DFT results

Task: estimate the PBE result for calcium gold silicide (CaAuSi) (Imm2, #44).
Answer: heat of formation -0.69 eV per atom

Task: estimate the HSE06 result for B2 cesium hydride.
Answer: net spin moment 0.00 Bohr magnetons per atom

Q: What does r²SCAN+rVV10 give for ordered Cs₀.₅K₀.₅CdCl₃ (Fm-3m, #225)?
A: The calculated density is 3.62 g/cm3, the E_hull (compound itself excluded from the hull) is 34 meV atom⁻¹ and the crystal binding energy relative to isolated atoms is 3.03 eV per atom.

Q: What does PBE give for Ni3Ru2Os2O12 (C2/m)?
A: The G is 91 GPa and the Young's modulus is 242 GPa.